Fe4Si3Ge3 [C222]; DFT-r2SCAN (remark: doubtful: the gap is so narrow that the bands may be inverted); reciprocal of the direction-averaged inverse hole effective mass: 0.385 mₑ
ScV2B6 [P6/mmm, hexagonal], ordered P6/mmm structure with 42% unlike-atom pairs; LAK; density of states within about 0.4 eV of the Fermi energy: 0.284 states/eV per atom
LiSr2AuO4 [P4/mmm, tetragonal], biaxially strained by +2% in the (001) plane; mBJ; reciprocal of the direction-averaged inverse hole effective mass: 1.617 mₑ
CdBr2 (cadmium(II) bromide) [I-42d, tetragonal]; DFT-r2SCAN; effective mass of electrons: 0.38 mₑ
La2Pt8NiPd [P6/mmm, hexagonal], +2% (10-10) biaxial strain, out-of-plane dimension fixed; DFT-r2SCAN; calculated Eg: 0.0 eV
SrCaCd2O4 [I4/mmm]; DFT-PBEsol; density of states within about 0.2 eV of the Fermi energy: 0.102 states/eV per atom
Sr2TiIrO6 [C2/m, monoclinic]; DFT-HSE06; formation energy: -2.4 eV atom⁻¹
Mg2ZnCoF8 [P-1, triclinic], [100]–[001] shear strain: +2.25%; DFT-PBEsol; highest spin moment of any atom: 2.544 Bohr magnetons; strain energy: 1.333 meV per atom; shearing stress: 1.682 GPa